First-principles data

[HSE06 on r2SCAN geometries] a-GaZnO (Ga:Zn = 2:1), Ga atom (bonded to 4 O; 3.11 Å from the defect) at an O vacancy (charge 0; the missing O was bonded to 2 Ga and 1 Zn; nearest metals Ga at 1.4 Å, Ga at 1.6 Å, Zn at 2.4 Å, Ga at 3.1 Å and Ga at 3.3 Å) (remark: such values missed their lab check; a learned potential made the glass): ⁷¹Ga NMR quadrupolar coupling parameter C_Q = -8.3 MHz